Computed values

## Cu₂SrGeS₄ (001) surface (space group I4̄2m)
r2SCAN+rVV10 results
surface energy σ: 0.5 J/m^2

## Sr2VN3 (space group C2/c)
DFT-r2SCAN results
E_f: -1.4 eV per atom

## W₈SrBa₇N₂₄ (space group P1)
DFT-HSE06 results
mean atomic volume: 17 Å^3/atom

## AlRuY (space group Pnma)
r2SCAN+rVV10 results
rigidity modulus: 38 GPa
Young's modulus of elasticity: 104 GPa

## Cd2OS (space group I-42d), Cr on Cd's site
the study of a defect in HSE06 (with r2SCAN's lattice and size correction) results
deepest defect transition level measured from the nearer of the VBM and CBM (HSE06): 0.50 eV

## NiSeO₄ (space group Cmcm)
r2SCAN+U+rVV10 results
elongation of the equilibrium morphology: 1.01
degree of flatness of the equilibrium particle shape: 1.33
percentage of total facet area from the dominant form in the equilibrium morphology: 42 %
⟨γ⟩_Wulff: 0.85 J/m^2
formation energy of a 5-nanometer particle: -0.892 eV per atom
degree of sphericity of the equilibrium crystal habit: 0.92

## hausmannite (Mn₃O₄)
DFT-r2SCAN results
E_f: -2.1 eV per atom
experimental value: formation enthalpy = -1384.5 kJ/mol, or -2.0499 eV/atom (hausmannite, 298.15 K)

## L21 InHfAu₂
DFT-r2SCAN results
rigidity modulus: 26 GPa
Young's modulus of elasticity: 74 GPa